Computed values

formula, space group, case, functional, remark, transition level ε(2+/0) measured from the VBM [eV], transition level ε(2+/0) measured down from the CBM [eV], transition level ε(0/2-) measured from the VBM [eV], transition level ε(0/2-) measured down from the CBM [eV]
CuLaOSe, P4/nmm, missing selenium atom, r²SCAN with HSE06 band edges, further charges may be stable, 0.45, 2.26, 2.18, 0.53